compound, symmetry, case, method, result
Sn2ZrSc3C2(10-11) surface, "P3m1, trigonal", "Sn-terminated, with Sc and C beneath", r²SCAN, work function φ 3.62 eV
Sr2Ca3Ag2, C2/m, "(100) surface, ending in Ca over Ca and SrAg and, on the other side, ending in Ca over SrAg", r²SCAN, "mean surface energy γ 0.50 J/m^2; average of the principal surface stresses (mean of both faces, tension positive) 0.4 N/m"
Y2Cr2C3, C2/m, "(20-1) surface, ending in C over Cr and, on the other side, ending in Y over C", r²SCAN, "mean surface energy γ 1.89 J/m^2; average of the principal surface stresses (mean of both faces, tension positive) -0.7 N/m"
BiInO3, Pna21, "O migration by the vacancy mechanism, charge: -2, path: the easiest", r2SCAN on a learned potential's paths, diffusion barrier 0.52 eV
hcp Co(10-10) surface, -, "Co-terminated, with Co beneath", r²SCAN, μ_loc (topmost Co atoms) 2.05 μ_B
B27 FeB(210) surface, -, "B-terminated, with Fe beneath", r²SCAN, perpendicular relaxation of the outermost boron atoms away from the slab's central plane -0.04 Å
Co2SeS3, "P-3m1, trigonal", -, r2SCAN+rVV10, calculated monolayer band gap 0.00 eV
Sr2V0.75Ti0.25O4, I4/mmm, random alloy, HSE, calculated band-gap energy 2.47 eV
corundum (Al2O3), -, F-for-O substitution next to H in an interstitial position, r²SCAN, association energy (positive means attraction) for (F_O–H_i)²⁺ formed from F_O¹⁺ + H_i¹⁺ -0.19 eV; association energy (positive means attraction) for (F_O–H_i)⁰ formed from F_O¹⁺ + H_i¹⁻ 0.99 eV; association energy (positive means attraction) for (F_O–H_i)²⁻ formed from F_O¹⁻ + H_i¹⁻ 0.59 eV
AlGaCu2Te4, "I-4, tetragonal", "Cu vacancy, crystallographic site 2c, frac. coords. [0, 0.5, 0.25]", DD-RSH-CAM, charge-state transition level (0/1-) referenced to the VBM 0.04 eV; charge-state transition level (0/1-) under the CBM 1.86 eV
2H-WSe2, P63/mmc, Nb on W's site next to P on Se's site, HSE, net spin moment at charge 0 0 μ_B; net spin moment at charge -1 1 μ_B; net spin moment at charge -2 0 μ_B
Ga2Pt3Ca(20-21) surface, "P6/mmm, hexagonal", "terminated by half a plane of Ca, with Ga beneath", r²SCAN, perpendicular relaxation of the outermost calcium atoms away from the slab's central plane -0.38 Å